First-principles data

AlCrLa2O6 (P4/mmm, No. 123) was studied in GGA-PBEsol (remark: not the ground state), where its mean atomic volume equals 11.0 Å³/atom.

Sn3Y (Cmcm, No. 63) (at 2 GPa) was studied in GGA-PBEsol, where its B_0 equals 74 GPa.

Within GGA-PBEsol, As2Ba3Cr2O5Sc2 (I4/mmm, No. 139) is found to have an a-axis length of 4.112 Å, a c of 28.48 Å, a ρ_calc of 5.764 g/cm3 and a ⟨d_NN⟩ of 2.314 Å.

HfSn3S6Se2 (P3m1) (-3% biaxial strain in the (10-10) plane) was studied in r²SCAN+D3(BJ), where its E_strained − E_unstrained equals 13.04 meV/atom and its average of the two in-plane principal stresses (tension taken as positive) equals -3.067 GPa.